First-principles data

Crystal; Symmetry; Functional; Result
RbBiO3; C2/m; r2SCAN+rVV10; "density 5.87 g cm⁻³; energy relative to competing phases 170 meV atom⁻¹; cohesive energy 3.53 eV atom⁻¹"
ZnAlAsS; No. 31; r2SCAN; "density 3.91 g cm⁻³; energy relative to competing phases 1 meV atom⁻¹"
TmLuO2(O2); No. 11; r2SCAN; "density 9.26 g cm⁻³; energy relative to competing phases 18 meV atom⁻¹"
Fe2Co3Si; No. 164; r2SCAN; "density 7.85 g cm⁻³; energy relative to competing phases 15 meV atom⁻¹; cohesive energy 5.03 eV atom⁻¹; density of states at the Fermi level 0.22 per eV per atom"
Ac2MgHfS6; No. 14; r2SCAN+rVV10; "density 6.01 g cm⁻³; energy relative to competing phases -17 meV atom⁻¹; cohesive energy 5.68 eV atom⁻¹"
K3Sc4Te8; No. 12; r2SCAN+rVV10; "density 4.55 g cm⁻³; cohesive energy 4.03 eV atom⁻¹; density of states at the Fermi level 0.196 per eV per atom"
strontium pyrotantalate; No. 58; r2SCAN; "density 6.78 g cm⁻³; cohesive energy 6.89 eV atom⁻¹"
RbAl5CSe6; No. 216; r2SCAN+rVV10; "density 4.11 g cm⁻³; cohesive energy 4.33 eV atom⁻¹"
hafnium dinitride; No. 140; r2SCAN; "density 11.74 g cm⁻³; energy relative to competing phases 495 meV atom⁻¹; cohesive energy 6.28 eV atom⁻¹; density of states at the Fermi level 0.11 per eV per atom"
Cu55Au4Si7; No. 2; r2SCAN; "density 9.42 g cm⁻³; energy relative to competing phases 33 meV atom⁻¹; cohesive energy 3.97 eV atom⁻¹; density of states at the Fermi level 0.27 per eV per atom"
RbAsS6; No. 31; r2SCAN+rVV10; "density 2.67 g cm⁻³; cohesive energy 3.15 eV atom⁻¹"
ordered K6Mg0.75Hg0.25I8; No. 221; r2SCAN+rVV10; "density 3.29 g cm⁻³; energy relative to competing phases 25 meV atom⁻¹; cohesive energy 2.78 eV atom⁻¹"
CdF2·2H2O; No. 119; r2SCAN+D4; "density 3.75 g cm⁻³; energy relative to competing phases 26 meV atom⁻¹"
CaSb2Te4; No. 166; r2SCAN+rVV10; "density 5.70 g cm⁻³; energy relative to competing phases 42 meV atom⁻¹; cohesive energy 3.13 eV atom⁻¹"
MnCr22VO72; No. 6; r2SCAN+rVV10; "density 3.03 g cm⁻³; energy relative to competing phases 72 meV atom⁻¹; cohesive energy 4.73 eV atom⁻¹"
Pd4Be3P; No. 139; r2SCAN; "density 7.70 g cm⁻³; cohesive energy 4.40 eV atom⁻¹; density of states at the Fermi level 0.277 per eV per atom"
Tl2YScTe4; No. 166; r2SCAN+rVV10; "density 6.71 g cm⁻³; energy relative to competing phases 6 meV atom⁻¹; cohesive energy 4.07 eV atom⁻¹"
Hf11Sn2N10; No. 164; r2SCAN; "density 12.90 g cm⁻³; energy relative to competing phases 35 meV atom⁻¹; cohesive energy 7.07 eV atom⁻¹; density of states at the Fermi level 0.21 per eV per atom"
NiSn; No. 12; r2SCAN; "density 9.00 g cm⁻³; energy relative to competing phases 21 meV atom⁻¹; cohesive energy 4.15 eV atom⁻¹; density of states at the Fermi level 0.31 per eV per atom"
ordered Zr0.25Ti0.75N; No. 221; r2SCAN; "density 5.89 g cm⁻³; energy relative to competing phases 74 meV atom⁻¹; cohesive energy 6.73 eV atom⁻¹; density of states at the Fermi level 0.41 per eV per atom"
Li2Zr3N4; P-3m1; r2SCAN; "density 4.70 g cm⁻³; cohesive energy 5.93 eV atom⁻¹; density of states at the Fermi level 0.208 per eV per atom"
Ti4N5H; No. 79; r2SCAN; "density 4.69 g cm⁻³; energy relative to competing phases 27 meV atom⁻¹; cohesive energy 6.11 eV atom⁻¹; density of states at the Fermi level 0.19 per eV per atom"
TiNb2S6; No. 164; vdW-DF-cx; "density 4.28 g cm⁻³; energy relative to competing phases 14 meV atom⁻¹; density of states at the Fermi level 0.63 per eV per atom"
Mg3Rh6Ga2Bi; No. 139; r2SCAN; "density 9.01 g cm⁻³; energy relative to competing phases 82 meV atom⁻¹; cohesive energy 4.35 eV atom⁻¹; density of states at the Fermi level 0.37 per eV per atom"